First-principles data

According to GGA-PBE, the KSbSe2(0 0 1) surface in P2/c, no. 13 (12.5 Å film) has a mean nearest-neighbour distance of 2.756 Å, a height difference between the highest and lowest nuclei in the film of 9.793 Å and a separation of the closest pair of atoms of 2.511 Å.

According to GGA-PBE, Si7Ge in P-43m, no. 215 has a bulk modulus B_0 of 85 GPa.

At the LDA level, a two-dimensional (2D) nanosheet of InTaS2Se2 in Pm, no. 6 (2 layers) (remark: doubtful: the gap is so narrow that the bands may be crossed or inverted) shows a calculated min. direct gap of 0.053 eV.

At the GGA-PBE level, PbSnSe2Te in R3m, no. 160 (remark: doubtful: it includes the strain energy of another functional's geometry) shows an enthalpy of formation of -0.30 eV per atom.